Simulation summary

Q: What does r2SCAN+rVV10 give for the reaction Hf-O + H2 → Hf-H + H-O of one molecule with one Hf-O bond in glassy HfAl$_{2}$O$_{5}$ (at one 2.11 Å bond picked as typical, with the attacked Hf bonded to 8 O, and the leaving O to 2 Al and 1 Hf at angles of 106° and 113° to the bond, before the molecule comes) (remark: a learned potential made the glass)?
A: The Bader charge of the attacked Hf is 2.68 e and the Bader charge of the leaving O is -1.54 e.

Task: estimate the r2SCAN+rVV10 result for the reaction Hf-O + HF → Hf-F + H-O of one molecule with one Hf-O bond in glassy La$_{2}$Hf$_{2}$O$_{7}$ (at one 2.27 Å bond picked for a low transition state, with the attacked Hf bonded to 6 O, and the leaving O to 2 Hf and 2 La at angles of 90°, 97° and 171° to the bond, in the product) (remark: a learned potential made the glass; other bonds change too; the molecule falls apart with no barrier; the attacked bond doesn't fully break).
Answer: Bader charge of the attacked Hf 2.60 e, Bader charge of the leaving O -1.35 e, Bader charge of the molecule's F -0.82 e and Bader charge of the transferred H 0.61 e

Q: What does r2SCAN+rVV10 give for the reaction Hf-N + H2 → Hf-H + H-N of one molecule with one Hf-N bond in glassy Hf$_{2}$Si$_{2}$O$_{5}$N$_{2}$ (at one 2.05 Å bond picked for a low product, with the attacked Hf bonded to 3 N and 3 O, and the leaving N to 1 Si and 2 Hf at angles of 116° and 130° to the bond, at the transition state) (remark: a learned potential made the glass; the attacked bond doesn't fully break)?
A: The Bader charge of the attacked Hf is 2.53 e, the Bader charge of the leaving N is -1.88 e, the Bader charge of the molecule's attacking H is -0.36 e and the Bader charge of the transferred H is 0.28 e.